Calculations on Y8Ru in P-62m, no. 189 with vdW-DF-cx yield a N(E) within ~0.4 eV of E_F of 1.300 states/eV per atom.
Calculations on Ni3C in R-3c, no. 167 with HSEsol yield a N(E) within ~0.4 eV of E_F of 0.349 states/eV per atom.
With r2SCAN+rVV10, we obtain for a lead-on-silicon substitution (site 1 of 3) in Y2PtNi3Si4 in P-4m2, no. 115 (1-in-16 replacement) a N(E) within ~0.4 eV of E_F of 0.453 states/eV per atom.
Calculations on Pt substituting for Ag (site 1 of 3) in Sc6IrAg5 in Immm (1 in 10) with r2SCAN+SOC yield a N(E) within ~0.4 eV of E_F of 0.681 states/eV per atom.